Compound & Space group & Case & Theory & Remark & Result & lab value \\
\hline
galena (PbS) & Fm-3m & +2.4% uniaxial strain along [001], other dimensions held & LDA+SOC & doubtful: the gap is so narrow that the bands may be crossed or inverted & calculated band gap E$_{g}$ 0.02 eV & unstrained PbS (NaCl type, Fm-3m): band gap = 0.42 eV \\
HfPtS2Se2 & Pm & - & r2SCAN+rVV10 & - & volume per atom 22.0 Å³/atom & - \\
ordered Ga$_{0.6}$Al$_{0.4}$As$_{0.6}$Sb$_{0.4}$ & I-4m2 & under an applied pressure of 1.5 GPa & PBE & - & unit-cell edge length a 4.168 angstrom; unit cell dimension c 29.37 angstrom; crystal density 4.761 g cm⁻³; average distance from each atom to its closest neighbor 2.525 angstrom; minimum distance from Sb to its nearest neighbors 2.624 angstrom; longest Sb–neighbour distance in the first coordination sphere 2.631 angstrom & - \\
Fe$_{5}$Mn$_{3}$Pt$_{2}$ intermetallic & R-3m & - & LAK & - & N(E) within ~0.2 eV of E$_{F}$ 0.608 states/eV per atom; near-E$_{F}$ spin polarization -64.97 %; largest on-site spin moment 3.343 μB & - \\
alpha-rhombohedral B & - & applied [1-100]–[0001] shear of +1.2% & PBE0@PBE & - & calculated lowest direct bandgap 2.933 eV & B (amorphous): smallest direct gap = 2.08 eV (298 K, onset of direct absorption, tentative assignment, 0.37 um film, optical absorption) \\
tetragonal BaTiO3 & P4mm & +0.5% uniaxial strain along [100] & GLLB-SC & doubtful & reciprocal of the direction-averaged inverse hole effective mass 1.417 m₀ & - \\
ordered SrZr$_{0.5}$Ti$_{0.5}$O$_{3}$ & P4mm & - & HSE06 & - & calculated lowest direct bandgap 4.181 eV & - \\
barium zirconium lead oxide Ba$_{3}$ZrPb$_{2}$O$_{9}$ & P-3m1 & - & PBE & - & reciprocal of the direction-averaged inverse hole effective mass 1.156 m₀ & - \\
indium silver oxide InAg$_{3}$O$_{2}$ & Pmma & - & PBE & - & crystal density 6.517 g cm⁻³; average distance from each atom to its closest neighbor 2.131 angstrom; unit-cell edge length a 7.783 angstrom; unit cell dimension b 6.317 angstrom; unit cell dimension c 4.876 angstrom; average nearest-neighbor distance at the 2-coordinate Ag site 2.094 angstrom & - \\
La2ScAlO6 & C2/m & - & HSE06 & - & calculated lowest direct bandgap 5.541 eV & - \\
In6Sb5N & P31m & - & PBEsol & - & enthalpy of formation 0.01 eV/atom & - \\
AuCuSn$_{2}$ intermetallic & P-3m1 & - & PET-MAD-S 1.6 (machine-learned potential) & - & volume per atom 20.7 Å³/atom & - \\
Zr$_{6}$GaSn intermetallic & P-6m2 & (0001) in-plane biaxial strain of -3%, no out-of-plane cell relaxation & PET-OMat-S (machine-learned potential) & - & strain energy 31.29 meV atom⁻¹; ⟨σ$_{∥}$⟩ (tension positive) -8.110 GPa & - \\
PtNi$_{3}$Al$_{4}$ intermetallic & Pm & - & PBE & - & crystal density 7.620 g cm⁻³; average distance from each atom to its closest neighbor 2.451 angstrom; unit-cell edge length a 5.114 angstrom; unit cell dimension b 3.954 angstrom; unit cell dimension c 5.408 angstrom; angle between the a and c axes of the conventional cell 107.3 ° & - \\
Al$_{2}$BGaN$_{4}$ & Cm & - & PBEsol & - & CBM effective mass 0.37 m₀ & - \\
yttrium tantalum oxide YTaO$_{4}$ & P2$_{1}$/c & - & PBEsol & - & reciprocal of the direction-averaged inverse hole effective mass 3.346 m₀ & - \\